Calculated properties

crystal & space group & case & method & remark & result \\
\hline
the transition state for diffusion of B into the Ru(10-10) surface & - & 1.4 B atoms/nm², between its most stable site on the surface and that up to 2.15 Å deep & rev-vdW-DF2 & - & perpendicular height of boron measured from the outermost atoms of the clean surface 0.33 Å; shortest B–Ru distance 1.94 Å; Bader effective charge of B 0.22 e \\
conversion of one adsorbed H$_2$O$_2$ to 2 adsorbed OH species on the iridium (111) surface precovered by CH$_2$CHCH$_2$ at an areal density of 2.9 per nm² & - & surface cell area 1.03 nm² & optB88-vdW//rev-vdW-DF2 & the same calculation in rev-vdW-DF2 missed its lab check on clean surfaces' barriers & E$_a$ from the adsorbed reactant 0.11 eV; reverse barrier height, E$_b$,rev, from products at infinite separation on the surface 2.73 eV \\
H-passivated Si(100)-2×1 (one H on every dimer atom) after H-to-I exchange at an areal density of 6.8 nm⁻² & - & recoil ejection of SiI from the surface, whole SiI group kicked along the outward surface normal, 3 Si–Si bonds to the surface, group's Si atom 2.45 Å below the topmost atom, 1.18 nm² cell, 0 K & r2SCAN+rVV10 on r2SCAN geometries & the same calculation in r2SCAN missed its lab check on differences between elements' cohesive energies & rigid separation energy of neutral SiI from the surface (no atoms relaxed) 6.32 eV \\
unpassivated Ge(100) p(2×2) surface with buckled dimers & - & reaction AlMe2(OiPr) → AlMe(OiPr)* + Me* (dissociative adsorption), 1.28 nm² surface cell & r2SCAN+rVV10 & not checked against measurements & adsorption energy prior to reaction, negative for binding -2.06 eV; reaction energy relative to the separated reactants -2.02 eV; reaction energy at the most stable site found, from separated reactants to product -2.41 eV \\
gaseous TaF3(OH) & - & name: trifluoro(hydroxo)tantalum & binary-encounter-Bethe (BEB) theory on G0W0 levels//ωB97X-D3(BJ) & not checked against measurements & maximum of the total ionization cross section σ$_{ion}$(E) for electron collisions 9.81 Å²; electron energy at the ionization cross section maximum 103 eV \\
BAs (F-43m) with Te on 6.25% of the As sites (2.3×10²¹ cm⁻³) & - & periodic array of neutral dopants, at the undoped r2SCAN lattice, no spin-orbit coupling & TASK on r2SCAN geometries & not checked against measurements & ε$_F$ − ε$_c$ 0.466 eV \\
rutile tin(IV) oxide & - & N substitutional on O (N$_{O}$), net spin moment: 0 μB for charge +5, 1 μB for charge +4 & DD-r2SCAN & it has rearranged away from the named sites; the same atoms are lower as another defect; an unsure charge correction; from an extrapolated curve; such barriers missed their lab check, and real ones can be far lower & classical e⁻ capture barrier (CCD curve crossing, q$_{initial}$ = +5) 0.42 eV \\
amorphous oxide of In and Zn in the atomic ratio 1:1 & - & Zn atom (with a share of the trapped electrons; neighbours O at 1.91, 2.00 and 2.09 Å; nearest metal In at 2.51 Å; 3.61 Å from the defect) at interstitial H (charge -1; as a hydroxyl; nearest metals Zn at 2.5 Å, In at 2.6 Å, In at 2.8 Å, Zn at 2.8 Å and In at 3.5 Å) & r2SCAN ΔSCF & not checked against measurements; a learned potential made the glass; it may ionize in a larger cell; metals trap two of the electrons, and in HSE06 such forms are almost never as stable as charge +1; includes a lasting rearrangement of the glass; without the cell's charged background, about 0.2 eV higher per unit of positive charge & Zn 2p core-level shift (CLS) from the mean Zn binding energy in the pristine film -0.03 eV \\
In-N bond breaking by H2O in the water-solvated InF$_2$(H$_2$O)-NHIn(OH)$_2$(H$_2$O) cluster model of InN & - & pure-water hydrolysis, 3 explicit water molecules added & LC-ωPBE-D3(BJ)/SMD//B3LYP-D4 & this method missed its lab check; the change with temperature is unreliable; the metal has fewer neighbors than in many solids, so may react far more easily than its film; the metal may hold too few waters; ωB97M-V's barriers on metals are below measured ones; forms with a further bridge, which can be much lower, were left out & log10 k (Eyring, per bond, k in s⁻¹, 80 °C, pure water) 2.4; log10 k (Eyring, per bond, k in s⁻¹, 160 °C, pure water) 4.2 \\
intermediate in the aqueous oxidation of the Si-C bond of Si(OSiH3)(OH)2-CH3 (a cluster model of a low-k organosilicate) by H2O2 & - & 3 further explicit waters, etchant at 1 mol/L, multistep oxidation; at this point: adduct & ωB97M-V/SMD//B3LYP-D4 & - & Si-C WBO (bond to leaving group) 0.76; intrinsic atomic orbital (IAO) charge on the Si center 1.77 e; IAO charge on the leaving C -0.92 e \\
carbon (C) & Fd$\bar{3}$m, #227 & W at a substitutional site (W$_{C}$), net spin moment: 1 μB for charge +1, 2 μB for charge 0 & r²SCAN & such barriers missed their lab check, and real ones can be far lower & Marcus barrier for hole capture in charge state 0 1.54 eV \\
bromellite (beryllium monoxide) & - & O vacancy (V$_{O}$), net spin moment: 0 μB for charge +2, 1 μB for charge +1 & r²SCAN & - & ΔQ (+2/+1) 1.80 amu^½ Å; maximum ionic displacement between the +2 and +1 charge states 0.37 Å \\
amorphous In-Ga-Zn-O (In:Ga:Zn = 1:4:1) & - & Ga atom (bonded to 4 O; 2.64 Å from the defect) at an O vacancy holding two H (charge 0; as two H on metals; the missing O was bonded to 1 In, 1 Ga and 1 Zn; nearest metals Ga at 1.7 Å, Zn at 2.1 Å, In at 2.3 Å, Ga at 3.3 Å and Ga at 3.7 Å) & LAK on r2SCAN geometries & such values missed their lab check; a learned potential made the glass & ⁷¹Ga quadrupolar coupling constant C_Q -13.6 MHz \\
single Cr atom adsorbed on Ag(111) & - & - & r2SCAN+rVV10 & - & adatom–Ag bond length (shortest) at the most stable site 2.73 Å; height above the topmost atom of the clean surface at the most stable adsorption site 2.10 Å; net Bader charge at the lowest-energy adsorption site 0.48 e; size of the adatom's Hirshfeld spin moment at its lowest-energy binding site 4.80 Bohr magnetons; energy of the hcp hollow relative to the fcc hollow 0.007 eV \\
aluminium nitride (AlN) & - & complex of a Ca substitutional on Al and a Ca substitutional on Al (Ca$_{Al}$–Ca$_{Al}$), charge -1, spin 1/2, about Cs symmetry, nucleus: Al with 4 N at 1.84 to 1.91 Å, 2.99 Å from the atom with the most spin & HSE06 & - & quadrupole coupling constant C$_Q$(²⁷Al) -4.03 MHz; EFG asymmetry (V$_{xx}$ − V$_{yy}$)/V$_{zz}$ 0.09; atomic spin population (Voronoi partitioning) -0.001 electrons; p-orbital spin population in the atom's PAW sphere -0.001 electrons \\
Y-substituted m-phase Hf$_{0.5}$Zr$_{0.5}$O$_2$ (P21/c) with an Y cation fraction of 12.5% and a compensating O-vacancy fraction of 3.12% & - & +2% biaxial strain relative to the polar phase's (111) plane, lowest-energy orientation for this phase, one Hf$_{14}$Zr$_{14}$Y$_4$O$_{62}$ SQS cell & HSE06 on r2SCAN+rVV10 geometries & not checked against measurements; the polar phase is strongly distorted & ΔE relative to the polar Pca2_1 film 14.1 meV per formula unit \\